formula  space group  method  density [g/cm³]  mean NN distance [Å]  unit cell dimension a [Å]  lattice constant c [Å]  mean distance between the nitrogen site and the 4 closest atoms [Å]
indium gallium aluminum nitride In<sub>2</sub>Ga<sub>2</sub>AlN<sub>5</sub>  R3m, rhombohedral  r2SCAN meta-GGA  6.040  1.959  3.297  40.83  2.030